Simulation summary

formula & space group & case & theory & remark & formation energy [eV] \\
\hline
Ga6PAs2Sb3 & Cm & point defect P_Sb⁰ (site 1 of 3), relative to the pure elements, supercell of 36 atoms & r²SCAN & - & -0.45 \\
Al3PO7 & R3m & point defect V_O⁰ (3-fold site), relative to the pure elements, supercell of 33 atoms & rSCAN & doubtful: it includes the strain energy of another functional's geometry & 7.59 \\
Pb6Cd2SeTe7 & Pm & point defect Cd_Pb⁰ (site 6 of 6), relative to the pure elements, supercell of 32 atoms & PBEsol & - & 0.24 \\
CoNi2CuAl4 & P4mm & point defect V_Ni⁰ (site 2 of 2), relative to the pure elements, supercell of 32 atoms & PET-OMat-S (machine-learned potential) & - & 1.19 \\
Ga2Al2P3As & Cmm2 & point defect P_As⁰, relative to the pure elements, supercell of 32 atoms & MS-PBEl & doubtful: it includes the strain energy of another functional's geometry & -0.30 \\
Mg2Zn4S5Se & Cm & point defect Cu_i⁰, relative to the pure elements, supercell of 36 atoms & HSE06 & doubtful: it includes the strain energy of another functional's geometry & 3.08 \\
Zr3HfO8 & Pmm2 & neutral Hf interstitial, 24-atom cell, from the pure elements & WC & doubtful: it includes the strain energy of another functional's geometry & 2.68 \\
Ca2Ni3GaGe4 & P-4m2 & point defect V_Ni⁰ (4-fold site), relative to the pure elements, supercell of 30 atoms & PBEsol & - & 0.82 \\